With ωB97X-D3(BJ), we obtain for gaseous WF5 a dipole moment of 0.72 D.
Calculations on gaseous InMe2(OH) (name: hydroxodimethylindium) with ωB97M-V without VV10//ωB97X-D3(BJ) yield a dipole moment of 2.45 D.
With rev-vdW-DF2, we obtain for gaseous Ca(C9H10BN6)2 (C9H10BN6 has SMILES c1cnn([BH-](n2cccn2)n2cccn2)c1) (from the crystal with space group P21/c, 4 formula units per primitive cell, hypothetical packing copied from the Sr analogue) a dipole moment of 0.00 D and a mean distance between bonded calcium and nitrogen atoms of 2.450 Å.
With ωB97M-V without VV10//ωB97X-D3(BJ), we obtain for gaseous Co(SiCl3)(CO) (name: carbonyl(trichlorosilyl)cobalt) a dipole moment of 6.44 D.
With ωB97M-V without VV10//ωB97X-D3(BJ), we obtain for gaseous NiO (name: nickel monoxide) a dipole moment of 5.15 D.
With ωB97X-D3(BJ), we obtain for gaseous Ru(C2H5)(HCOO)(CO)2 a dipole moment of 0.40 D.
Calculations on gaseous SnF2 with PBE0-D3(BJ) yield a dipole moment of 3.70 D, an orbital energy of the HOMO of -8.75 eV, a calculated ΔE_HOMO-LUMO of 5.92 eV, a zero-point vibrational correction of 8.3 kJ mol⁻¹, an absolute entropy at 298 K (standard state) of 282 J/(mol K) and a calculated harmonic wavenumber of the strongest IR absorption band of 585 cm^-1.
Calculations on gaseous RuH(EtCp) with ωB97X-D3(BJ) yield a dipole moment of 2.00 D.